Simulation summary

HgSe2Sn, free-standing 2D crystal; PET-OMat-S+D3(BJ) (machine-learned potential); formation energy from the elements: -0.1 eV per atom
BMn2Ti in Cmcm; DFT-PBEsol; formation energy from the elements: -0.6 eV per atom
Ag4BiIn in F-43m; AM05 (remark: doubtful: it includes the strain energy of another functional's geometry); formation energy from the elements: 0.0 eV per atom
MgSbSr in I4/mmm; DFT-PBEsol; formation energy from the elements: -0.8 eV per atom